Relaxed structures from a DFT study of atomic N adsorbed on Rh(111) precovered with 1.9 (Cp) per nm²

They can include metastable forms and reference structures, such as a clean host or a free molecule. Learned potentials proposed many of the starting structures, and made any amorphous part.

A slab (C15H15NRh100), relaxed in rev-vdW-DF2 with the first 50 atoms held:
131
Lattice="13.4753 0 0 -6.7377 11.67 0 0 0 22.5" pbc="T T F"
Rh 0 1.556 6
Rh 2.695 1.556 6
Rh 5.39 1.556 6
Rh 8.085 1.556 6
Rh 10.78 1.556 6
Rh -1.347 3.89 6
Rh 1.348 3.89 6
Rh 4.043 3.89 6
Rh 6.738 3.89 6
Rh 9.433 3.89 6
Rh -2.695 6.224 6
Rh 0 6.224 6
Rh 2.695 6.224 6
Rh 5.39 6.224 6
Rh 8.085 6.224 6
Rh -4.043 8.558 6
Rh -1.347 8.558 6
Rh 1.348 8.558 6
Rh 4.043 8.558 6
Rh 6.738 8.558 6
Rh -5.39 10.892 6
Rh -2.695 10.892 6
Rh 0 10.892 6
Rh 2.695 10.892 6
Rh 5.39 10.892 6
Rh 1.348 0.778 8.2
Rh 4.043 0.778 8.2
Rh 6.738 0.778 8.2
Rh 9.433 0.778 8.2
Rh 12.128 0.778 8.2
Rh 0 3.112 8.2
Rh 2.695 3.112 8.2
Rh 5.39 3.112 8.2
Rh 8.085 3.112 8.2
Rh 10.78 3.112 8.2
Rh -1.347 5.446 8.2
Rh 1.348 5.446 8.2
Rh 4.043 5.446 8.2
Rh 6.738 5.446 8.2
Rh 9.433 5.446 8.2
Rh -2.695 7.78 8.2
Rh 0 7.78 8.2
Rh 2.695 7.78 8.2
Rh 5.39 7.78 8.2
Rh 8.085 7.78 8.2
Rh -4.043 10.114 8.2
Rh -1.347 10.114 8.2
Rh 1.348 10.114 8.2
Rh 4.043 10.114 8.2
Rh 6.738 10.114 8.2
Rh 0 9.336 10.33
Rh 2.682 0.01 10.375
Rh 5.389 -0.001 10.374
Rh 10.796 0.005 10.372
Rh -1.345 2.35 10.37
Rh 1.36 2.323 10.368
Rh 4.041 2.335 10.372
Rh 6.731 2.33 10.362
Rh 9.429 2.348 10.378
Rh -2.694 4.668 10.372
Rh -0.004 4.653 10.374
Rh 2.711 4.663 10.374
Rh 5.379 4.67 10.38
Rh 8.091 4.656 10.375
Rh -4.036 6.996 10.36
Rh -1.347 7.001 10.376
Rh 1.338 7.001 10.367
Rh 4.043 7.01 10.362
Rh 6.744 7.01 10.38
Rh -2.689 9.343 10.363
Rh 2.695 9.339 10.376
Rh 5.392 9.335 10.371
Rh 8.074 9.327 10.378
Rh 1.351 11.664 10.367
Rh 6.724 11.665 10.369
Rh -0.001 1.557 12.507
Rh 8.072 1.552 12.529
Rh 10.782 1.55 12.503
Rh 1.339 3.894 12.502
Rh 6.751 3.899 12.509
Rh 0.027 6.189 12.505
Rh 2.695 6.235 12.528
Rh 5.389 6.211 12.51
Rh 8.072 6.231 12.507
Rh -4.035 8.55 12.525
Rh -5.388 10.901 12.504
Rh -2.741 10.882 12.505
Rh 2.709 10.938 12.504
Rh 5.401 1.553 12.6
Rh -2.697 6.238 12.606
Rh -1.397 8.534 12.61
Rh 1.39 8.531 12.609
Rh 4.03 8.551 12.603
Rh -0.002 10.946 12.609
Rh 2.681 1.547 12.703
Rh -1.337 3.885 12.7
Rh 4.048 3.907 12.705
Rh 9.414 3.887 12.707
Rh 6.746 8.547 12.7
Rh 5.386 10.909 12.702
N 0 9.337 13.627
C 4.91 1.822 14.642
C -2.686 5.675 14.646
C 4.512 8.84 14.644
C 3.548 1.248 14.7
C 2.588 2.319 14.735
C 4.735 3.288 14.703
C -1.956 3.416 14.733
C 10.041 3.421 14.737
C 3.332 3.597 14.737
C -1.509 4.782 14.702
C 9.607 4.792 14.707
C 5.869 8.257 14.702
C 6.839 9.317 14.733
C 4.698 10.305 14.701
C 6.105 10.6 14.732
H 3.359 0.239 15.07
H 1.581 2.234 15.144
H -1.379 2.584 15.14
H 9.455 2.594 15.142
H 5.518 3.953 15.074
H 2.908 4.518 15.141
H -0.539 5.121 15.071
H 8.64 5.137 15.078
H 6.053 7.246 15.072
H 7.848 9.222 15.137
H 3.92 10.975 15.073
H 6.537 11.515 15.141
H 5.729 1.341 15.188
H -2.678 6.625 15.191
H 3.686 8.371 15.188

A slab (C15H15NRh100), relaxed in rev-vdW-DF2 with the first 50 atoms held:
131
Lattice="13.4753 0 0 -6.7377 11.67 0 0 0 22.5" pbc="T T F"
Rh 0 1.556 6
Rh 2.695 1.556 6
Rh 5.39 1.556 6
Rh 8.085 1.556 6
Rh 10.78 1.556 6
Rh -1.347 3.89 6
Rh 1.348 3.89 6
Rh 4.043 3.89 6
Rh 6.738 3.89 6
Rh 9.433 3.89 6
Rh -2.695 6.224 6
Rh 0 6.224 6
Rh 2.695 6.224 6
Rh 5.39 6.224 6
Rh 8.085 6.224 6
Rh -4.043 8.558 6
Rh -1.347 8.558 6
Rh 1.348 8.558 6
Rh 4.043 8.558 6
Rh 6.738 8.558 6
Rh -5.39 10.892 6
Rh -2.695 10.892 6
Rh 0 10.892 6
Rh 2.695 10.892 6
Rh 5.39 10.892 6
Rh 1.348 0.778 8.2
Rh 4.043 0.778 8.2
Rh 6.738 0.778 8.2
Rh 9.433 0.778 8.2
Rh 12.128 0.778 8.2
Rh 0 3.112 8.2
Rh 2.695 3.112 8.2
Rh 5.39 3.112 8.2
Rh 8.085 3.112 8.2
Rh 10.78 3.112 8.2
Rh -1.347 5.446 8.2
Rh 1.348 5.446 8.2
Rh 4.043 5.446 8.2
Rh 6.738 5.446 8.2
Rh 9.433 5.446 8.2
Rh -2.695 7.78 8.2
Rh 0 7.78 8.2
Rh 2.695 7.78 8.2
Rh 5.39 7.78 8.2
Rh 8.085 7.78 8.2
Rh -4.043 10.114 8.2
Rh -1.347 10.114 8.2
Rh 1.348 10.114 8.2
Rh 4.043 10.114 8.2
Rh 6.738 10.114 8.2
Rh 2.697 9.335 10.33
Rh 0.015 0.003 10.369
Rh 5.379 0.011 10.373
Rh -1.35 2.348 10.378
Rh 1.351 2.35 10.37
Rh 4.057 2.324 10.368
Rh 6.736 2.335 10.373
Rh 9.424 2.33 10.361
Rh 0 4.668 10.372
Rh 2.691 4.653 10.373
Rh 5.406 4.663 10.373
Rh 8.074 4.67 10.379
Rh 10.786 4.656 10.375
Rh -4.04 7.004 10.369
Rh -1.341 6.997 10.361
Rh 1.347 7.002 10.376
Rh 4.032 7 10.366
Rh 6.736 7.016 10.373
Rh -5.391 9.336 10.372
Rh -2.702 9.331 10.368
Rh 0.007 9.344 10.364
Rh 5.395 9.335 10.383
Rh -4.057 11.667 10.371
Rh 1.346 11.668 10.375
Rh 4.047 11.665 10.367
Rh 0.001 1.551 12.5
Rh 2.694 1.556 12.509
Rh 10.768 1.551 12.529
Rh 4.031 3.894 12.502
Rh 9.444 3.901 12.508
Rh -2.716 6.235 12.508
Rh 2.716 6.187 12.505
Rh 5.381 6.229 12.527
Rh 8.081 6.21 12.509
Rh -1.35 8.554 12.528
Rh -2.693 10.902 12.507
Rh -0.048 10.882 12.505
Rh 5.404 10.934 12.5
Rh 8.097 1.552 12.599
Rh -0.005 6.239 12.606
Rh -4.03 8.55 12.601
Rh 1.294 8.535 12.611
Rh 4.075 8.523 12.598
Rh 2.693 10.945 12.609
Rh 5.376 1.548 12.704
Rh -1.37 3.888 12.705
Rh 1.355 3.883 12.7
Rh 6.741 3.904 12.705
Rh 6.728 8.551 12.708
Rh -5.381 10.909 12.702
N 2.695 9.336 13.625
C 7.609 1.82 14.642
C 0.008 5.675 14.645
C -4.513 8.836 14.64
C 6.247 1.247 14.7
C 5.287 2.318 14.736
C 7.434 3.287 14.702
C -0.749 3.424 14.735
C 0.729 3.413 14.732
C 6.031 3.595 14.737
C -1.178 4.796 14.705
C 1.182 4.778 14.702
C 7.602 8.263 14.71
C 6.641 9.33 14.744
C -4.689 10.304 14.697
C -6.094 10.608 14.736
H 6.057 0.237 15.069
H 4.279 2.232 15.145
H -1.339 2.6 15.141
H 1.306 2.58 15.139
H 8.218 3.951 15.071
H 5.607 4.515 15.143
H -2.144 5.145 15.074
H 2.152 5.113 15.073
H 7.411 7.254 15.081
H 5.629 9.242 15.142
H -3.907 10.968 15.069
H -6.521 11.526 15.143
H 8.428 1.339 15.187
H 0.018 6.626 15.189
H -3.689 8.364 15.188

A slab (C15H15NRh100), relaxed in rev-vdW-DF2 with the first 50 atoms held:
131
Lattice="13.4753 0 0 -6.7377 11.67 0 0 0 22.5" pbc="T T F"
Rh 0 1.556 6
Rh 2.695 1.556 6
Rh 5.39 1.556 6
Rh 8.085 1.556 6
Rh 10.78 1.556 6
Rh -1.347 3.89 6
Rh 1.348 3.89 6
Rh 4.043 3.89 6
Rh 6.738 3.89 6
Rh 9.433 3.89 6
Rh -2.695 6.224 6
Rh 0 6.224 6
Rh 2.695 6.224 6
Rh 5.39 6.224 6
Rh 8.085 6.224 6
Rh -4.043 8.558 6
Rh -1.347 8.558 6
Rh 1.348 8.558 6
Rh 4.043 8.558 6
Rh 6.738 8.558 6
Rh -5.39 10.892 6
Rh -2.695 10.892 6
Rh 0 10.892 6
Rh 2.695 10.892 6
Rh 5.39 10.892 6
Rh 1.348 0.778 8.2
Rh 4.043 0.778 8.2
Rh 6.738 0.778 8.2
Rh 9.433 0.778 8.2
Rh 12.128 0.778 8.2
Rh 0 3.112 8.2
Rh 2.695 3.112 8.2
Rh 5.39 3.112 8.2
Rh 8.085 3.112 8.2
Rh 10.78 3.112 8.2
Rh -1.347 5.446 8.2
Rh 1.348 5.446 8.2
Rh 4.043 5.446 8.2
Rh 6.738 5.446 8.2
Rh 9.433 5.446 8.2
Rh -2.695 7.78 8.2
Rh 0 7.78 8.2
Rh 2.695 7.78 8.2
Rh 5.39 7.78 8.2
Rh 8.085 7.78 8.2
Rh -4.043 10.114 8.2
Rh -1.347 10.114 8.2
Rh 1.348 10.114 8.2
Rh 4.043 10.114 8.2
Rh 6.738 10.114 8.2
Rh 5.39 9.336 10.33
Rh 2.706 0.004 10.359
Rh 8.076 0.007 10.362
Rh 10.781 0.003 10.384
Rh 1.342 2.348 10.38
Rh 4.044 2.343 10.361
Rh 6.746 2.329 10.359
Rh 9.434 2.335 10.373
Rh 12.115 2.326 10.369
Rh 0.005 4.659 10.375
Rh 2.693 4.669 10.372
Rh 5.388 4.658 10.362
Rh 8.103 4.666 10.376
Rh 10.771 4.669 10.379
Rh -4.045 7.018 10.37
Rh -1.344 7.009 10.379
Rh 1.361 6.995 10.368
Rh 4.038 7.002 10.386
Rh 6.727 7 10.364
Rh -5.387 9.334 10.385
Rh -2.693 9.333 10.373
Rh -0.01 9.324 10.381
Rh 2.7 9.345 10.361
Rh -6.733 11.664 10.364
Rh -1.354 11.666 10.36
Rh 0.001 1.546 12.526
Rh 2.698 1.542 12.506
Rh 5.39 1.557 12.515
Rh -1.337 3.899 12.502
Rh 6.721 3.895 12.505
Rh -2.697 6.212 12.504
Rh -0.013 6.231 12.501
Rh 5.412 6.189 12.504
Rh 8.073 6.226 12.526
Rh 1.353 8.565 12.524
Rh -5.372 10.933 12.503
Rh 0.009 10.906 12.508
Rh 2.651 10.888 12.505
Rh 8.061 1.552 12.603
Rh 4.052 3.873 12.598
Rh 3.994 8.541 12.607
Rh 6.776 8.527 12.606
Rh -2.689 10.915 12.605
Rh 5.393 10.942 12.607
Rh 10.784 1.545 12.698
Rh 1.335 3.88 12.708
Rh 9.427 3.906 12.707
Rh 2.703 6.234 12.703
Rh -4.056 8.562 12.7
Rh -1.334 8.557 12.703
N 5.391 9.336 13.628
C 8.55 1.844 14.64
C 3.559 4.147 14.638
C -2.676 10.341 14.64
C 9.9 1.246 14.701
C 10.879 2.297 14.739
C 8.75 3.308 14.703
C 2.189 3.591 14.702
C 10.16 3.588 14.739
C 1.245 4.675 14.742
C 3.405 5.615 14.702
C 2.006 5.941 14.743
C -3.454 8.099 14.738
C -1.977 8.072 14.736
C -1.51 9.432 14.701
C -3.871 9.474 14.702
H 10.078 0.231 15.06
H 11.886 2.182 15.142
H 1.984 2.586 15.076
H 7.981 3.987 15.078
H 10.6 4.5 15.145
H 0.234 4.602 15.147
H 4.198 6.274 15.062
H 1.605 6.871 15.148
H -1.407 7.232 15.139
H -4.058 7.285 15.143
H -4.837 9.829 15.063
H -0.537 9.755 15.077
H 7.72 1.381 15.187
H 4.373 3.656 15.184
H -2.658 11.29 15.188

A slab (C15H15NRh100), relaxed in rev-vdW-DF2 with the first 50 atoms held:
131
Lattice="13.4753 0 0 -6.7377 11.67 0 0 0 22.5" pbc="T T F"
Rh 0 1.556 6
Rh 2.695 1.556 6
Rh 5.39 1.556 6
Rh 8.085 1.556 6
Rh 10.78 1.556 6
Rh -1.347 3.89 6
Rh 1.348 3.89 6
Rh 4.043 3.89 6
Rh 6.738 3.89 6
Rh 9.433 3.89 6
Rh -2.695 6.224 6
Rh 0 6.224 6
Rh 2.695 6.224 6
Rh 5.39 6.224 6
Rh 8.085 6.224 6
Rh -4.043 8.558 6
Rh -1.347 8.558 6
Rh 1.348 8.558 6
Rh 4.043 8.558 6
Rh 6.738 8.558 6
Rh -5.39 10.892 6
Rh -2.695 10.892 6
Rh 0 10.892 6
Rh 2.695 10.892 6
Rh 5.39 10.892 6
Rh 1.348 0.778 8.2
Rh 4.043 0.778 8.2
Rh 6.738 0.778 8.2
Rh 9.433 0.778 8.2
Rh 12.128 0.778 8.2
Rh 0 3.112 8.2
Rh 2.695 3.112 8.2
Rh 5.39 3.112 8.2
Rh 8.085 3.112 8.2
Rh 10.78 3.112 8.2
Rh -1.347 5.446 8.2
Rh 1.348 5.446 8.2
Rh 4.043 5.446 8.2
Rh 6.738 5.446 8.2
Rh 9.433 5.446 8.2
Rh -2.695 7.78 8.2
Rh 0 7.78 8.2
Rh 2.695 7.78 8.2
Rh 5.39 7.78 8.2
Rh 8.085 7.78 8.2
Rh -4.043 10.114 8.2
Rh -1.347 10.114 8.2
Rh 1.348 10.114 8.2
Rh 4.043 10.114 8.2
Rh 6.738 10.114 8.2
Rh 5.388 9.331 10.329
Rh 2.701 0.002 10.365
Rh 8.08 0.007 10.351
Rh -1.34 2.333 10.357
Rh 1.363 2.338 10.38
Rh 4.029 2.328 10.371
Rh 6.73 2.34 10.365
Rh 9.434 2.351 10.374
Rh -0.001 4.682 10.374
Rh 2.697 4.683 10.373
Rh 5.397 4.662 10.355
Rh 8.088 4.671 10.371
Rh 10.768 4.667 10.367
Rh -1.343 6.991 10.376
Rh 1.352 7.003 10.373
Rh 4.043 6.994 10.394
Rh 6.739 7.001 10.387
Rh 9.418 7.005 10.38
Rh -5.396 9.346 10.376
Rh -2.691 9.341 10.381
Rh 0.008 9.328 10.359
Rh 2.7 9.329 10.377
Rh -6.729 11.657 10.374
Rh -1.36 11.661 10.375
Rh 4.044 11.658 10.365
Rh 8.081 1.531 12.506
Rh -0.023 1.581 12.52
Rh 5.413 1.568 12.508
Rh 10.791 1.556 12.53
Rh -1.353 3.88 12.512
Rh 1.346 3.882 12.503
Rh 4.05 3.891 12.509
Rh -2.677 6.225 12.503
Rh 5.379 6.178 12.507
Rh -4.032 8.549 12.517
Rh -1.354 8.568 12.507
Rh 0.012 10.89 12.513
Rh 2.652 10.929 12.521
Rh 6.728 3.871 12.605
Rh 6.792 8.537 12.602
Rh 1.352 8.576 12.613
Rh 4.029 8.563 12.586
Rh -5.358 10.918 12.578
Rh 5.385 10.961 12.604
Rh 2.699 1.583 12.702
Rh 9.442 3.873 12.694
Rh -0.019 6.22 12.7
Rh 2.71 6.221 12.715
Rh 8.084 6.234 12.712
Rh -2.67 10.887 12.703
N 5.421 9.357 13.627
C 7.228 4.147 14.64
C -4.909 11.172 14.63
C 2.003 0.967 14.7
C 3.407 1.273 14.736
C 8.591 3.574 14.697
C 9.549 4.644 14.733
C 7.402 5.614 14.708
C 0.575 5.747 14.733
C 2.052 5.726 14.745
C 8.806 5.92 14.741
C 0.157 7.123 14.7
C 2.517 7.084 14.726
C 1.351 7.993 14.652
C -3.55 10.597 14.701
C -2.587 11.664 14.736
H 1.217 1.63 15.068
H 3.832 2.19 15.147
H 8.786 2.564 15.062
H 10.56 4.552 15.132
H -0.02 4.926 15.134
H 2.62 4.885 15.146
H 6.622 6.281 15.08
H 3.483 7.411 15.113
H -0.809 7.48 15.063
H -3.36 9.589 15.074
H -5.747 10.688 15.143
H -1.579 11.577 15.143
H 6.413 3.668 15.195
H 9.228 6.839 15.151
H 1.363 8.942 15.199
